Calculated properties

La2AgInSb4 [P-4m2] (at 6 GPa) was studied in PBEsol, where its calculated band gap equals 0.00 eV.
Within PBEsol, Ga3AlN2P2 [Cm] is found to have a D(E) averaged from about 0.2 eV below to about 0.2 eV above EF of 0.039 states/eV per atom.
PbCdSSe [R3m] was studied in vdW-DF-C09, where its bulk modulus B0 equals 64 GPa.
Within PBEsol, Cs2Pb2Cl3Br3 [P-4m2] (-1% biaxial strain in the (001) plane) is found to have a perpendicular strain ε⊥ along the (001) normal of 0.320 %.